First-principles data

Task: estimate the GGA-PBEsol result for Pt<sub>3</sub>Sn<sub>2</sub>Sb<sub>4</sub> [Pm].
Answer: volume per atom 23.3 Å³ per atom

Q: What does r2SCAN+rVV10 give for ZrW2O8 [P213]?
A: The volumetric mass density is 5.03 g/cc, the E<sub>hull</sub> (compound itself excluded from the hull) is 87 meV per atom and the E<sub>coh</sub> per atom is 6.79 eV atom⁻¹.
Experimentally, it has a density of 5.08 g/cm³.

Task: estimate the r²SCAN result for Er<sub>2</sub>Pd<sub>2</sub>Pt<sub>4</sub>B [P4/mmm].
Answer: volume per atom 16.1 Å³ per atom

Q: What does DD-r2SCANH with spin-orbit coupling give for Na<sub>2</sub>PtH<sub>2</sub>F<sub>8</sub> [C2/m]?
A: The computed band-gap energy is 8.10 eV.

Task: estimate the r²SCAN result for YPdSn<sub>2</sub> [Cmcm].
Answer: volume per atom 22.7 Å³ per atom

Task: estimate the r2SCAN with independent particles and HSE06's gap, at 589 nm result for CsCuO [Cmcm] (gap: HSE06, wavelength: 589, thickness: 500).
Answer: sub-direct-gap refractive index n(589 nm) 2.01 and double refraction at 589 nm (if that is longer than the direct-gap wavelength) 0.429

Task: estimate the TASK result for tausonite (SrTiO<sub>3</sub>).
Answer: computed TASK band gap indirectness (E<sub>dir</sub> − E<sub>g</sub>) 0.36 eV

Task: estimate the r²SCAN result for CaHfSi<sub>2</sub>O<sub>7</sub> [C2].
Answer: bulk elastic modulus 152 GPa

Q: What does r²SCAN give for an Ag interstitial (Ag<sub>i</sub>) in α-PbO<sub>2</sub> [Pbcn]?
A: The binding energy (BE) of one additional Ag atom is -1.31 eV, the V(host + one Ag atom) − V(host) is 23.1 Å³ and the difference in total cell magnetic moment (with minus without one interstitial Ag atom) is 0.00 Bohr magnetons.

Task: estimate the r2SCAN, from the Fermi surface result for TaNbAl6 [P4/mmm].
Answer: ⟨ω<sub>p</sub>⟩ 1.71 eV

Task: estimate the r2SCAN0 result for β-Y<sub>2</sub>Si<sub>2</sub>O<sub>7</sub> [C2/m].
Answer: formation enthalpy -3.58 eV atom⁻¹

Task: estimate the vdW-DF-cx result for BiInSe<sub>3</sub> [R3m].
Answer: magnetization M 0.00 μB per atom

Task: estimate the r2SCAN+rVV10 result for KSbP<sub>2</sub>Se<sub>6</sub> [P2<sub>1</sub>].
Answer: magnetization M 0.00 μB per atom

Q: What does HSE give for Ca<sub>2</sub>Si<sub>5</sub>N<sub>8</sub> [Cc]?
A: The computed direct gap E<sub>g</sub>^dir is 4.90 eV.

Q: What does r²SCAN give for BaGe<sub>3</sub> [P6<sub>3</sub>/mmc]?
A: The volume per atom is 26.1 Å³ per atom.

Q: What does RPBE give for a CoNi<sub>3</sub>Ge<sub>4</sub>(012) slab [P2<sub>1</sub>/m]?
A: The DFT-RPBE adsorption energy E<sub>ad</sub> of molecularly adsorbed H<sub>2</sub>O is -0.08 eV.

Q: What does a fit to the RPA's screening (on r2SCAN's bands) give for chalcopyrite ZnSnP2 [I-42d]?
A: The inverse screening length is 1.22 Å⁻¹.

Q: What does r²SCAN give for an Y<sub>4</sub>BSe<sub>3</sub>(201) slab [Cmmm]?
A: The E<sub>surf</sub> is 0.71 J/m2.

Task: estimate the RPA, on RPBE's structures result for an Y<sub>2</sub>Ru<sub>5</sub>Ga<sub>9</sub>(001) slab [I4/mmm].
Answer: CO adsorption energy (RPA) -2.42 eV

Task: estimate the r²SCAN result for ordered ZrSb<sub>0.5</sub>P<sub>0.5</sub> [P6<sub>3</sub>/mmc].
Answer: volumetric mass density 6.53 g/cc, E<sub>hull</sub> (compound itself excluded from the hull) -103 meV per atom, E<sub>coh</sub> per atom 5.62 eV atom⁻¹ and DOS at E<sub>F</sub> 0.25 per eV per atom

Q: What does r²SCAN give for the (110) surface of Th2Ge [I4/mcm]?
A: The r²SCAN adsorption energy E<sub>ads</sub> of molecularly adsorbed H<sub>2</sub>O is -0.90 eV.

Task: estimate the DD-RSH-CAM with spin-orbit coupling result for Hg<sub>3</sub>BeTe<sub>4</sub> [P-43m].
Answer: computed smallest vertical gap relative to the band gap E<sub>g</sub>, both from DD-RSH-CAM 0.00 eV

Q: What does r2SCAN+rVV10 give for GdSeI [Pmmn]?
A: The magnetization M is 0.00 μB per atom.

Q: What does r2SCAN+rVV10 give for the (103) surface of Li2BaSb2 [I4/mmm]?
A: The WF is 3.71 eV.